First-principles data

With r²SCAN+rVV10, we obtain for CrSeBr in P3m1 an exfoliation energy of 17.1 meV/Å², an exfoliation energy of 64 meV/atom, a layer step in vacuum level of 0.79 eV and a layer net moment of 3 μB per formula unit. Calculations on ordered In$_{0.5}$Ga$_{0.5}$Bi in C2/m with r²SCAN+rVV10 yield a states at Fermi level with spin-orbit coupling of 0.40 per eV per atom. Calculations on an Y$_{6}$RuI$_{10}$(001) slab in P-1 (terminated by I over I and I, from the bulk band edges) with r²SCAN+rVV10 yield an ionization potential of 4.1 eV. Calculations on a Zr$_{3}$Ru$_{4}$Sb(10-11) slab in R-3m (terminated by a half layer of Sb over Ru) with r2SCAN yield a tensile surface stress averaged over directions of 2.3 N/m. Calculations on the (011) surface of Sc(NH3)Br3 in P-1 (ending in 2 H over Br) with r²SCAN+rVV10 yield a surface energy of 0.2 J/m². With r²SCAN with HSE06 band edges, we obtain for the Eu$_\text{Sr}$ defect in Sr$_{2}$BiScO$_{6}$ in P2$_{1}$/c a zero phonon line (hole capture at charge 0) of 2.66 eV, a relaxation energy (hole capture at charge 0) of 0.54 eV, a mean phonon energy (hole capture at charge 0) of 54 meV, a lower bound on the Huang Rhys factor (hole capture at charge 0) of 10.1, a classical barrier to nonradiative capture (hole capture at charge 0) of 2.08 eV and an emission peak if radiative (hole capture at charge 0) of 2.12 eV. With r2SCAN, we obtain for a ZnF$_{2}$(011) slab in Pbcn (terminated by F over Zn, from the bulk band edges) an ionization potential of 8.1 eV. Calculations on the V$_\text{Se}$ defect in ordered Mg$_{0.5}$Zn$_{0.5}$Se in Pmn2$_{1}$ (crystallographic site 2a located at 0, 0.38, 0.26) with r²SCAN+rVV10 with HSE06 band edges (remark: further charges may be stable) yield a transition level above valence band (+2/0) of 1.55 eV, a transition level below conduction band (+2/0) of 1.43 eV, a transition level above valence band (0/-2) of 2.76 eV and a transition level below conduction band (0/-2) of 0.22 eV. With r²SCAN+rVV10, we obtain for ZnGeSe$_{2}$ in R3m an exfoliation energy of 52.6 meV/Å², an exfoliation energy of 175 meV/atom, an exfoliation energy without relaxing the layer of 64.0 meV/Å², a layer step in vacuum level of 2.54 eV and a layer thickness between outermost nuclei of 4.75 Å. Calculations on the Se$_\text{P}$ defect in SrPTe$_{3}$ in P2$_{1}$/c with r²SCAN+rVV10 with HSE06 band edges (remark: further charges may be stable) yield a transition level above valence band (+1/-1) of 1.10 eV, a transition level below conduction band (+1/-1) of 0.75 eV, a transition level above valence band (-1/-3) of 1.75 eV and a transition level below conduction band (-1/-3) of 0.10 eV. With HSE06, we obtain for the (0001) facet of takedaite (Ca$_{3}$(BO$_{3}$)$_{2}$) (terminated by BO$_{3}$ over 3 Ca, from the bulk band edges) an ionization potential of 6.5 eV. With r²SCAN with HSE06 band edges, we obtain for the F$_\text{O}$ defect in alpha-cristobalite GeO$_{2}$ (under the most favorable growth conditions for the defect) a formation energy with Fermi level in mid gap of 0.33 eV. Calculations on the (100) surface of MgTiN2 in I41/amd (ending in MgTiN2 over MgTiN2, from the bulk band edges) with r2SCAN yield an electron affinity of 4.0 eV. With r2SCAN, we obtain for a Mn$_{7}$ZnN$_{2}$(101) slab in P4/mmm (terminated by Mn (out of Mn$_{2}$N) over 2 Mn) a work function of 4.2 eV. With r2SCAN, we obtain for a La$_{2}$Ni$_{2}$Al(100) slab in C2/c (terminated by La over Ni) a work function of 2.3 eV. With r2SCAN, we obtain for an AgCuIn$_{2}$S$_{4}$(103) slab in I-42m (terminated by a half layer of Ag over S) an outer atoms move out from slab middle (Ag) of -0.82 Å. Calculations on a Ba$_{3}$TaAs$_{3}$O(011) slab in Pnma (terminated by BaAs over BaAs and TaO) with r²SCAN+rVV10 yield a surface energy of 0.8 J/m². With r²SCAN+rVV10 with HSE06 band edges, we obtain for As on Te's site in Ga2Te5 in Cmc21 (site 4a at 0 0.24 0.27) a transition level above valence band (0/-1) of 0.01 eV and a transition level below conduction band (0/-1) of 1.23 eV. Calculations on the Hf$_\text{La}$ defect in tetragonal LaOF (under the most favorable growth conditions for the defect) with r²SCAN with HSE06 band edges yield a formation energy with Fermi level in mid gap of 0.07 eV. Calculations on the F$_\text{O}$ defect in NdBi$_{2}$O$_{4}$Br in P4/mmm with HSE06 (remark: 4f levels left out) yield a transition level above valence band (+1/0) of 2.14 eV and a transition level below conduction band (+1/0) of 0.00 eV. Calculations on the V$_\text{N}^{0}$ defect in Hf$_{3}$AlN in Cmcm (N-rich conditions) with r2SCAN yield a defect formation energy of 4.7 eV. With HSE06, we obtain for the (Si$_\text{Hf}$–La$_\text{Hf}$) defect complex in HfO$_{2}$ in Pca2$_{1}$ a transition level above valence band (0/-1) of 1.09 eV and a transition level below conduction band (0/-1) of 4.99 eV. Calculations on W vacancy in W3MoSe8 in P-6m2 (site 1a at 0 0 0) with r²SCAN+rVV10 with HSE06 band edges (remark: further charges may be stable) yield a unpaired electrons (charge +1) of 1, a unpaired electrons (charge 0) of 2, a unpaired electrons (charge -1) of 3 and a unpaired electrons (charge -2) of 0.00. Calculations on S on Ge's site in GeSeS in P21/c with r²SCAN+rVV10 with HSE06 band edges (remark: further charges may be stable) yield a transition level above valence band (+2/+1) of 0.75 eV, a transition level below conduction band (+2/+1) of 1.86 eV, a transition level above valence band (+1/0) of 0.76 eV and a transition level below conduction band (+1/0) of 1.85 eV. With r2SCAN, we obtain for a PbP$_{7}$(100) slab in P2$_{1}$/c (terminated by P over P and Pb) an outer atoms move out from slab middle (P) of -0.10 Å. With r2SCAN, we obtain for a random substitutional alloy of Co$_{2}$MnSi$_{0.75}$Sn$_{0.25}$ in Fm-3m a mean sizes of spin moments in atomic spheres (Co) of 1.06 μB, a mean sizes of spin moments in atomic spheres (Mn) of 3.12 μB, a mean sizes of spin moments in atomic spheres (Si) of 0.07 μB and a mean sizes of spin moments in atomic spheres (Sn) of 0.05 μB. With r²SCAN with HSE06 band edges, we obtain for the Ni$_\text{As}$ defect in SrAs$_{2}$O$_{6}$ in P-31m a zero phonon line (electron capture at charge 0) of 3.59 eV, a relaxation energy (electron capture at charge 0) of 0.86 eV, a mean phonon energy (electron capture at charge 0) of 62 meV, a lower bound on the Huang Rhys factor (electron capture at charge 0) of 13.9, a classical barrier to nonradiative capture (electron capture at charge 0) of 2.17 eV and an emission peak if radiative (electron capture at charge 0) of 2.73 eV. Calculations on a HP-clinoenstatite MgSiO$_{3}$(001) slab (terminated by O over 2 O) with r2SCAN yield a filled surface states above valence top of 0.79 eV, an empty surface states below conduction bottom of 0.31 eV and a tensile surface stress averaged over directions of 2.2 N/m. Calculations on interstitial H in rock-salt CaS in Fm-3m with r²SCAN with HSE06 band edges yield a zero phonon line (hole capture at charge -1) of 1.80 eV, a relaxation energy (hole capture at charge -1) of 0.83 eV, a mean phonon energy (hole capture at charge -1) of 31 meV, a lower bound on the Huang Rhys factor (hole capture at charge -1) of 27.1, a classical barrier to nonradiative capture (hole capture at charge -1) of 0.28 eV and an emission peak if radiative (hole capture at charge -1) of 0.97 eV. Calculations on Ge$_\text{i}$ diffusion in AlAs (net charge 0) with HSE06 yield a migration barrier (in all three dimensions) of 0.67 eV. Calculations on a Ca$_{2}$Bi$_{2}$O$_{5}$(010) slab in P-1 (terminated by CaBi over BiO, from the bulk band edges) with r2SCAN yield an ionization potential of 5.0 eV. Calculations on a BaLaAuTe$_{2}$S(011) slab in Cmcm (terminated by Au over Te, from the bulk band edges) with HSE06 yield an electron affinity of 4.0 eV.